Calculations on the (11-20) facet of SrSiV2O8 (P-3, trigonal) (film thickness 7.9 Å) with GGA-PBEsol yield a nearest-neighbor distance averaged over all atoms of 1.730 Å, a slab thickness between the outermost nuclei of 7.669 Å and a minimum interatomic distance of 1.608 Å. With GGA-PBEsol, we obtain for the (010) surface of Sc2Cr2CSi2 (C2/m) (8.6 Å film) a nearest-neighbor distance averaged over all atoms of 2.108 Å, a slab thickness between the outermost nuclei of 7.260 Å and a minimum interatomic distance of 1.818 Å. With HSE, we obtain for the (010) facet of Y6CoBr10 (P-1, triclinic) (film thickness 8.0 Å) a nearest-neighbor distance averaged over all atoms of 2.761 Å, a slab thickness between the outermost nuclei of 7.428 Å and a minimum interatomic distance of 2.463 Å. With r²SCAN, we obtain for the (110) surface of Nb5Pd4Au (P4/mmm) (7.9 Å film) a nearest-neighbor distance averaged over all atoms of 2.741 Å, a slab thickness between the outermost nuclei of 6.061 Å and a minimum interatomic distance of 2.725 Å. With r²SCAN, we obtain for the (010) surface of YNiGa (Pnma) (8.5 Å film) a nearest-neighbor distance averaged over all atoms of 2.534 Å, a slab thickness between the outermost nuclei of 6.617 Å and a minimum interatomic distance of 2.399 Å. Calculations on the (110) facet of Ti4RuFe3 (P4/mmm, tetragonal) (film thickness 4.2 Å) with r²SCAN yield a nearest-neighbor distance averaged over all atoms of 2.381 Å, a slab thickness between the outermost nuclei of 2.078 Å and a minimum interatomic distance of 2.349 Å. Calculations on the (010) facet of FrZnI3 (Cmc21, orthorhombic) (film thickness 22.1 Å) with r²SCAN yield a nearest-neighbor distance averaged over all atoms of 2.891 Å, a slab thickness between the outermost nuclei of 19.26 Å and a minimum interatomic distance of 2.569 Å. Calculations on the (100) surface of PbO2 (Pnnm) (12.5 Å film) with GGA-PBEsol yield a nearest-neighbor distance averaged over all atoms of 2.153 Å, a slab thickness between the outermost nuclei of 12.12 Å and a minimum interatomic distance of 2.126 Å. Calculations on a slab cut parallel to the (001) plane of Pt2NiCu3 (around 11 Å in thickness, indices relative to the ordered structure's axes, outermost Cu exchanged for Ru) with GGA-PBEsol yield a nearest-neighbor distance averaged over all atoms of 2.557 Å, a vertical height h between the lowest and highest atoms of 9.171 Å and a distance from a substituted site to the nearest host atom in the film of 2.546 Å. With r²SCAN, we obtain for the (110) facet of Sc3Ru2Ni (P4/mmm, tetragonal) (film thickness 6.7 Å) a nearest-neighbor distance averaged over all atoms of 2.676 Å, a slab thickness between the outermost nuclei of 4.509 Å and a minimum interatomic distance of 2.593 Å. With r²SCAN, we obtain for the (001) surface of LaSe2 (P21/c) (4.2 Å film) a nearest-neighbor distance averaged over all atoms of 2.727 Å, a slab thickness between the outermost nuclei of 3.268 Å and a minimum interatomic distance of 2.408 Å. Calculations on the (10-10) facet of LaPtPdIn (P63mc, hexagonal) (film thickness 12.0 Å) with r²SCAN yield a nearest-neighbor distance averaged over all atoms of 2.785 Å, a slab thickness between the outermost nuclei of 10.23 Å and a minimum interatomic distance of 2.663 Å. Calculations on the (100) facet of LaCuRhGe2 (I-4m2, tetragonal) (film thickness 8.4 Å) with r²SCAN yield a nearest-neighbor distance averaged over all atoms of 2.533 Å, a slab thickness between the outermost nuclei of 6.790 Å and a minimum interatomic distance of 2.413 Å. Calculations on the (110) facet of TiNb (I4/mmm, tetragonal) (film thickness 11.4 Å) with r²SCAN yield a nearest-neighbor distance averaged over all atoms of 2.755 Å, a slab thickness between the outermost nuclei of 9.590 Å and a minimum interatomic distance of 2.697 Å. With r²SCAN, we obtain for the (11-20) facet of HfTaCN (P3m1, trigonal) (film thickness 7.7 Å) a nearest-neighbor distance averaged over all atoms of 2.128 Å, a slab thickness between the outermost nuclei of 6.324 Å and a minimum interatomic distance of 2.039 Å. With r²SCAN, we obtain for the (110) surface of In2AsBi (I-42d) (4.6 Å film) a nearest-neighbor distance averaged over all atoms of 2.678 Å, a slab thickness between the outermost nuclei of 3.328 Å and a minimum interatomic distance of 2.602 Å. With r²SCAN, we obtain for the (11-20) facet of LaZnSi (P-6m2, hexagonal) (film thickness 10.4 Å) a nearest-neighbor distance averaged over all atoms of 2.645 Å, a slab thickness between the outermost nuclei of 8.419 Å and a minimum interatomic distance of 2.377 Å. With GGA-PBEsol, we obtain for the (110) facet of ordered FeGe0.5Si0.5 (P4/mmm, tetragonal) (film thickness 7.9 Å) a nearest-neighbor distance averaged over all atoms of 2.364 Å, a slab thickness between the outermost nuclei of 6.478 Å and a minimum interatomic distance of 2.333 Å. Calculations on the (101) facet of La2Sb (P4/nmm, tetragonal) (film thickness 16.4 Å) with r²SCAN yield a nearest-neighbor distance averaged over all atoms of 3.299 Å, a slab thickness between the outermost nuclei of 14.79 Å and a minimum interatomic distance of 3.172 Å. Calculations on the (10-10) facet of Sr2Pt3Zn6 (P-62m, hexagonal) (film thickness 13.3 Å) with r²SCAN yield a nearest-neighbor distance averaged over all atoms of 2.634 Å, a slab thickness between the outermost nuclei of 11.40 Å and a minimum interatomic distance of 2.455 Å. Calculations on the (10-10) facet of Nb2Ni3Si (P63/mmc, hexagonal) (film thickness 8.3 Å) with r²SCAN yield a nearest-neighbor distance averaged over all atoms of 2.414 Å, a slab thickness between the outermost nuclei of 6.834 Å and a minimum interatomic distance of 2.309 Å. With r²SCAN, we obtain for the (110) facet of Ca2PdAu (Fm-3m, cubic) (film thickness 7.5 Å) a nearest-neighbor distance averaged over all atoms of 2.998 Å, a slab thickness between the outermost nuclei of 5.104 Å and a minimum interatomic distance of 2.888 Å. With GGA-PBEsol, we obtain for a slab cut parallel to the (110) plane of MnNi2Al3 (~8 Å thick, outermost Al replaced by Zn) a nearest-neighbor distance averaged over all atoms of 2.431 Å, a vertical height h between the lowest and highest atoms of 6.261 Å and a distance from a substituted site to the nearest host atom in the film of 2.455 Å. Calculations on a 2D sheet of ordered W0.5Mo0.5Te0.5SSe0.5 with r²SCAN yield a nearest-neighbor distance averaged over all atoms of 2.483 Å, a vertical height h between the lowest and highest atoms of 3.432 Å, a lattice parameter along the a axis of 3.305 Å, a lattice parameter b of 5.718 Å, a S–neighbour distance averaged over the 3 closest atoms of 2.424 Å and a Te–neighbour distance averaged over the 3 closest atoms of 2.708 Å.